## CoPtSi2Ti2 (space group R3m)
r2SCAN meta-GGA results
density of states within about 0.2 eV of the Fermi level: 0.567 states/eV per atom
shear modulus (Hill average): 36.31 GPa
Young's modulus (Hill average): 101.3 GPa
elastic constant C11: 233.4 GPa
elastic constant C12: 131.7 GPa
elastic constant C13: 122.6 GPa

## AgAu5Sb (space group P4/mmm)
SCAN+rVV10 results
density of states within about 0.2 eV of the Fermi level: 0.418 states/eV per atom

## Zr2Si (space group I4/mcm), +0.75% uniaxial strain along [001]
DFT-LDA results
density of states within about 0.2 eV of the Fermi level: 0.573 states/eV per atom

## MoPt4V (space group Pmmm)
GGA-PBEsol results
density of states within about 0.2 eV of the Fermi level: 0.661 states/eV per atom

## MnOs4V5 (space group P4/mmm)
r2SCAN meta-GGA results
density of states within about 0.2 eV of the Fermi level: 1.105 states/eV per atom

## AgSrZn (space group P-62m)
HSE12s results
density of states within about 0.2 eV of the Fermi level: 0.565 states/eV per atom

## LaPd4Al2 (space group I4/mmm)
DFT-LDA results
density of states within about 0.2 eV of the Fermi level: 0.468 states/eV per atom

## Ag2MgSn (space group P4/mmm)
HISS results
density of states within about 0.2 eV of the Fermi level: 0.245 states/eV per atom